{"formula": "spinel GeCu2O4", "sg": "I41/amd", "case": "Ir substituting for Cu, 1 in 8", "xc": "HSE06", "substitution energy [eV]": 2.04}